DFT results

HSE06 gives F on O's site next to a vacancy of O in monoclinic HfO2 [P21/c] (charge 0, spin 1/2, on the O site with 4 Hf at a mean 2.20 Å and the O site with 3 Hf at a mean 2.08 Å, about C1 symmetry) a total spin-up minus spin-down population of the F atoms of 0.05 electrons, a total spin-up minus spin-down population of the Hf atoms of 0.70 electrons and a total spin-up minus spin-down population of the O atoms of 0.25 electrons.
DD-PBE0 on HSE06 geometries gives a Si vacancy paired with F incorporated on the O sublattice in α-quartz SiO2 [P3221, trigonal] (q = 0, S = 1/2, approximately C1 symmetry) a total spin-up minus spin-down population of the F atoms of 0.00 electrons, a total spin-up minus spin-down population of the O atoms of 1.00 electrons and a total spin-up minus spin-down population of the Si atoms of 0.00 electrons.